DFT results

moly disilicide (MoSi2) (I4/mmm, tetragonal) (Si-rich by 0.2 at.%) was studied in RPBE + transition-state theory with r2SCAN vibrations (remark: the same calculation in r2SCAN missed its lab check on diffusion in compounds; a lower path may exist; may not be converged with the cell's size), where its Ea(Df.u., ∥ c, 300 °C) for net transport of whole formula units, non-tracer equals 6.11 eV, its lg(D∥c/(cm²/s)) for net, non-tracer transport of complete formula units, T = 100 °C equals -84.3, its lg(D∥c/(cm²/s)) for net, non-tracer transport of complete formula units, T = 300 °C equals -55.4 and its lg(D∥c/(cm²/s)) for net, non-tracer transport of complete formula units, T = 400 °C equals -47.5.

Within PBEsol + transition-state theory with r2SCAN vibrations, tungsten silicide (WSi2) (I4/mmm, tetragonal) (exactly stoichiometric) (remark: the same calculation in r2SCAN missed its lab check on diffusion in compounds; may not be converged with the cell's size; a lower path may exist) is found to have an in-plane (basal) diffusion activation energy Q at 300 °C for net transport of entire formula units (not tracer diffusion) of 6.35 eV, a log10 D of whole formula units (D in cm²/s, net transport, not tracer) at 100 °C, perpendicular to the c axis of -84.4, a log10 D of whole formula units (D in cm²/s, net transport, not tracer) at 300 °C, perpendicular to the c axis of -54.5 and a log10 D of whole formula units (D in cm²/s, net transport, not tracer) at 400 °C, perpendicular to the c axis of -46.2.